When SnV2C MAX phase is calculated with DFT-r2SCAN (remark: the magnetic order is undecided), the net spin moment is 0.0 μB/atom.

When IrSiS (P21/c) is calculated with DFT-HSE06, the theoretical min. direct gap is 1.62 eV, the theoretical band-gap energy (incl. SOC) is 0.54 eV, the theoretical density is 9.03 g/cc and the energy relative to the most stable decomposition products is 80 meV/atom.